Computed values

According to rev-vdW-DF2//r2SCAN+rVV10, (1-ethyl-1,4-cyclohexadiene)(ethylbenzene)ruthenium adsorbed on a full inhibitor layer of bis(dimethylamino)dimethylsilane (bound by SiMe2(NMe2)2 + H* → SiC4H12N* + C2H7N; 2.1 per nm²) on amorphous SiO2 with 4.1 OH per 100 Å² of surface (1.45 nm² cell) (remark: not checked against measurements; one patch of a glass that a learned potential made; the slab has a lower form) has an adsorption energy of the intact molecule, negative when bound of -0.79 eV.